Calculated properties

Within r²SCAN+rVV10, NbCuGa2 in P4/mmm, #123 is found to have a shear modulus G of 88 GPa and an elastic modulus (E) of 223 GPa. Within r2SCAN, WNi3 in Pmmn, #59 is found to have a shear modulus G of 106 GPa and an elastic modulus (E) of 282 GPa. Within r2SCAN, FeSn3 in Cmce, #64 is found to have a shear modulus G of 34 GPa and an elastic modulus (E) of 86 GPa. Within r²SCAN+rVV10, NaCd2InTe4 in I-42m, #121 is found to have a shear modulus G of 9 GPa and an elastic modulus (E) of 24 GPa. Within r2SCAN, half-Heusler NiZnSb is found to have a shear modulus G of 43 GPa and an elastic modulus (E) of 114 GPa. Ca2MnZrO6 in P21/c, #14 was studied in r²SCAN+U, where its shear modulus G equals 101 GPa and its elastic modulus (E) equals 256 GPa. PrOs2P2 in P3221, #154 was studied in r2SCAN, where its shear modulus G equals 74 GPa and its elastic modulus (E) equals 195 GPa. Sc5Pd4Si6 in Immm, #71 was studied in r2SCAN, where its shear modulus G equals 75 GPa and its elastic modulus (E) equals 189 GPa. Within r2SCAN, Y4As2O in I4/mmm is found to have a shear modulus G of 47 GPa and an elastic modulus (E) of 120 GPa. AgIn3Sb2Te2 in P-4m2, #115 was studied in r²SCAN+rVV10, where its shear modulus G equals 17 GPa and its elastic modulus (E) equals 46 GPa. Within r2SCAN, Ru5Si3 in Pbam, #55 is found to have a shear modulus G of 122 GPa and an elastic modulus (E) of 318 GPa. Cd2SnS4 in I-42m, #121 was studied in r2SCAN, where its shear modulus G equals 13 GPa and its elastic modulus (E) equals 34 GPa.